1. orthorhombic CuIrHf₄ in #65: r2SCAN field gradient Vzz (Ir) -8.06 ×10²¹ V/m², field gradient's asymmetry (Ir) 0.73, quadrupole coupling size (Ir) 159 MHz, highest NQR line (Ir) 86.3 MHz
2. Bi(0001)/BiOCl(001) (matlockite type): r2SCAN+rVV10 with HSE06 band edges electron barrier -0.03 eV
3. monoclinic In₂MnSe₂S₂ in #5: r2SCAN+rVV10 rms displacement along one axis at 298 K (Mn) 0.126 Å, rms displacement along one axis at 298 K (In) 0.121 Å, rms displacement along one axis at 298 K (Se) 0.119 Å, rms displacement along one axis at 298 K (S) 0.121 Å
4. rhombohedral HfTaP₃O₁₂ in #161, evaluated at temperature T = 300 K: r2SCAN lattice thermal conductivity within one 100 nm grain (a) 1.4 W/(m K), lattice thermal conductivity within one 100 nm grain (b) 1.4 W/(m K), lattice thermal conductivity within one 100 nm grain (c) 1.2 W/(m K)
5. tetragonal Al₂SbAs in #122, substitutional O on the Sb site (O(Sb)): DD-RSH-CAM (remark: further charges may be stable) transition level above valence band (+1/-1) 1.00 eV, transition level below conduction band (+1/-1) 0.91 eV
6. rhombohedral Al₂IrBa₂ in #166: r2SCAN quadrupole coupling size (Ir) 233 MHz, highest NQR line (Ir) 116 MHz
7. orthorhombic Fe₄HfSi₂ in #58: r2SCAN with spin–orbit coupling magnetic anisotropy constant 0.15 MJ/m³, magnetic anisotropy energy 0.021 meV per magnetic atom
8. hexagonal Ir₃Cr in #194: r2SCAN quadrupole coupling size (Ir) 94.1 MHz, highest NQR line (Ir) 53.4 MHz
9. orthorhombic ReBa₃N₄ in #31: r2SCAN computed band gap 0.2 eV
10. 27H-SiC in P3m1: r2SCAN (remark: signs depend on the cell's orientation) Pockels coefficient (r51) 0.29 pm/V, Pockels coefficient (r13) 0.29 pm/V, Pockels coefficient (r33) -0.24 pm/V, Pockels coefficient (r22) 0.05 pm/V
11. In₀.₃₇₅Al₀.₂₅Ga₀.₃₇₅P/In₀.₂₅Al₀.₇₅As₀.₉₃₇₅P₀.₀₆₂₅ heterojunction (substrate: GaAs(001)): HSE06 with spin–orbit coupling electron barrier from the first layer into the second -0.114 eV
12. Nb2MoO8 in P1: r2SCAN electron polaron mass 2.6 m_e
13. triclinic Mn₂SrAsN₂ in #2: r2SCAN magnetic moment 0.0 μB per atom
14. orthorhombic Sc₂TeS₂ in #71: r2SCAN+rVV10 thermal pressure at 300 K (a) 1.4 MPa/K, thermal pressure at 300 K (b) 1.4 MPa/K, thermal pressure at 300 K (c) 1.4 MPa/K
15. SrCaPtAl in R3m: r2SCAN+rVV10 field gradient Vzz (Pt) 13.6 ×10²¹ V/m², field gradient's asymmetry (Pt) 0.00
16. monoclinic Pt₃Ni₄Co in #12: r2SCAN field gradient's asymmetry (Co) 0.21